tetragonal Ga2 La1 Pd1 Rh1 (P4/nmm, tetragonal) | DFT-LDA (remark: doubtful: it includes the strain energy of another functional's geometry) | E_f -0.8 eV/atom
monoclinic Cl3 In1 (C2/m, monoclinic) | r2SCAN meta-GGA (remark: doubtful: it includes the strain energy of another functional's geometry) | E_f -1.4 eV/atom [measured: formation enthalpy = -128.4 kcal/mol (298 K)]
orthorhombic Ca2 Ni2 Zn1 (Immm, orthorhombic) | DFT (PBEsol) | E_f -0.2 eV/atom
tetragonal In6 Rh1 (P4/mmm, tetragonal) | HSE06 hybrid DFT | E_f -0.2 eV/atom
pyrochlore Pb2Ta2O7 (Fd-3m) | r2SCAN meta-GGA | E_f -2.5 eV/atom
cubic Cu1 Hf1 In1 Pt1 (F-43m, cubic) | DFT-LDA (remark: doubtful: it includes the strain energy of another functional's geometry) | E_f -0.6 eV/atom
monoclinic Ge4 Mo1 Ru1 (P2_1/m, monoclinic) | DFT (PBEsol) | E_f -0.2 eV/atom
tetragonal Ag2 I4 Mg1 (I-42m, tetragonal) | HSE06 hybrid DFT | E_f -0.8 eV/atom
orthorhombic Ag1 Bi1 Ca1 (Pnma, orthorhombic) | DFT (PBEsol) | E_f -0.6 eV/atom
trigonal ordered Hf0.5Ti1.5C (P-3m1, trigonal) | HSE06 hybrid DFT | E_f -0.7 eV/atom
rhombohedral Au3 In1 Sn3 (R-3, rhombohedral) | DFT-LDA (remark: doubtful: it includes the strain energy of another functional's geometry) | E_f 0.0 eV/atom
LaPt3B (P4mm) | r2SCAN+SOC (remark: doubtful: it includes the strain energy of another functional's geometry) | E_f -0.9 eV/atom